Cs<sub>4</sub>TeCl<sub>2</sub> (P4/mmm, No. 123)
functional: HSE06
calculated E<sub>g</sub>: 2.56 eV

CsAlF<sub>3</sub> (Fm-3m, No. 225)
functional: r2SCAN
cell volume per atom: 17.6 Å³ per atom

Ra2SrUO6 (P21/c)
functional: r2SCAN
cell volume per atom: 18.0 Å³ per atom

CrO<sub>2</sub>Cl<sub>2</sub> (P2<sub>1</sub>, No. 4)
functional: r2SCAN+rVV10
cell volume per atom: 20.5 Å³ per atom